## non-crystalline SiO2 with 4.1 surface OH groups per square nanometer, reaction O-[C5H15N2Si]* + HfCl4 → O-HfCl3* + [C5H15N2Si]Cl at a full inhibitor layer of tris(dimethylamino)(methyl)silane (bound by SiMe(NMe2)3 + H* → SiC5H15N2* + C2H7N; 1.4 per nm²), 1.45 nm² cell
r2SCAN+rVV10 results
remark: an unconfirmed saddle; one patch of a glass that a learned potential made; other bonds change too; the slab has a lower form
Bader charge of the reacting O atom at the transition state: -1.62 e
Bader charge of the reacting Si atom at the transition state: 3.08 e
Bader charge of the reacting Hf atom at the transition state: 2.55 e
Bader charge of the reacting Cl atom at the transition state: -0.72 e